Simulation summary

Q: What does r²SCAN + Kubo-Greenwood on PBEsol geometries give for amorphous solid Co65Ti35 (melt-quenched, ferromagnetic initial moments, static lattice, two-current model) (remark: the same calculation in PBEsol missed its lab check on glasses; spin mixing could raise it; some moments ended antiparallel, which may not be the lowest order; this functional tends to overestimate metals' moments; a learned potential made the glass)?
A: The residual electrical resistivity is 168 uOhm cm.

Q: What does r²SCAN + Kubo-Greenwood on PBEsol geometries give for randomly placed N atoms on Rh sites in RhSi in Pnma (6.0 per 100 lattice sites, or 12% of the Rh sites, atoms at rest, averaged over directions) (remark: the true value may be far higher, owing to localization; the host has few or slow carriers, so it may be off severalfold; many defects may have changed form on relaxing)?
A: The residual electrical resistivity is 303 uOhm cm and the residual resistivity per unit defect concentration is 50 μΩ cm per % of sites.

Q: What does LDA + Kubo-Greenwood on PBEsol geometries give for randomly distributed substitutional Co on Ni sites in nickel silicide NiSi in Pnma (c = 12.0/100 per lattice site, or 24% relative to Ni sites only, static ions, directional average) (remark: over 15% unsure, as the sampled cells differ)?
A: The residual electrical resistivity is 26.1 uOhm cm and the residual resistivity per unit defect concentration is 2.2 μΩ cm per % of sites.

Q: What does LDA + Kubo-Greenwood on PBEsol geometries give for randomly placed Sb atoms on W sites in W in Im-3m (3.0 per 100 lattice sites, atoms at rest, averaged over directions) (remark: spin-orbit coupling, which is left out, would probably raise it)?
A: The residual electrical resistivity is 25.1 uOhm cm and the residual resistivity per unit defect concentration is 8.4 μΩ cm per % of sites.

Task: estimate the PBEsol + Kubo-Greenwood result for disorder due to antisite defects in intermetallic Al3Ti in I4/mmm (D022 ordering, S = 0.00 on a scale where 1 is full order and 0 complete disorder, spin-polarized from parallel moments, frozen ions, averaged over all directions, 1/ρ = 1/ρ↑ + 1/ρ↓) (remark: not checked against measurements; spin mixing could raise it; a cell changed shape, which a film might not allow; relaxed without spin).
Answer: residual electrical resistivity 113 uOhm cm

Q: What does LDA + Kubo-Greenwood on PBEsol geometries give for randomly distributed substitutional V on Mo sites in Mo in Im-3m (mean over directions with stationary atoms, 6.0 defects for every 100 sites of the host lattice) (remark: the extrapolation to zero broadening is over 20% unsure)?
A: The residual electrical resistivity is 1.4 uOhm cm and the residual resistivity per unit defect concentration is 0.23 μΩ cm per % of sites.

Q: What does PBEsol + Kubo-Greenwood give for randomly placed Al vacancies in CoAl in Pm-3m (6.1 per 100 lattice sites, or 12% of the Al sites, begun with parallel moments, atoms at rest, averaged over directions, two spin channels in parallel) (remark: spin mixing could raise it; not fully relaxed)?
A: The residual electrical resistivity is 50.5 uOhm cm and the residual resistivity per unit defect concentration is 8.2 μΩ cm per % of sites.

Task: estimate the LDA + Kubo-Greenwood on PBEsol geometries result for randomly distributed substitutional La on Si sites in lanthanum silicide LaSi2 in I41/amd (c = 6.2/100 per lattice site, or 9% relative to Si sites only, static ions, directional average) (remark: from only two cells; the lattice partly rebuilt itself on relaxing; a cell changed shape, which a film might not allow).
Answer: residual electrical resistivity 104 uOhm cm and residual resistivity per unit defect concentration 17 μΩ cm per % of sites